First-principles data

ordered Hf0.5Zr0.5S2 (I-4m2) by SCAN → calculated smallest direct gap 1.272 eV
PtSeTe (P3m1), neutral Se vacancy, 27-atom cell by vdW-DF-cx → density of states within about 0.4 eV of the Fermi level 0.367 states/eV per atom
NaLiI6O16 (P-4) by HSE06 → calculated widest gap near the Fermi level 4.308 eV, calculated gap between filled and empty levels 4.308 eV
CoFe (1 0 0) (Cmmm), 8.3 Å slab by PBEsol → net magnetic moment 2.24 μB per atom